Q: What does optB88-vdW//r2SCAN+rVV10 give for the reaction O-H* + ZnEt2 → O-ZnEt* + C2H6 (ZnEt2 = diethylzinc) at a full inhibitor layer of (dimethylamino)trimethylsilane (bound by SiMe3(NMe2) + H* → SiC3H9* + C2H7N; 2.8 per nm²) on OH-terminated amorphous SiO2 (4.1 OH nm⁻²) (surface cell area 1.45 nm²) (remark: not checked against measurements; one patch of a glass that a learned potential made; the slab has a lower form)?
A: The transition-state energy (relative to the separated reactants) is 0.48 eV, the activation barrier (from the adsorbed state) is 1.18 eV, the reaction energy (from the separated reactants to the adsorbed products) is -1.49 eV and the reaction energy (from the separated reactants to the separated products) is -1.13 eV.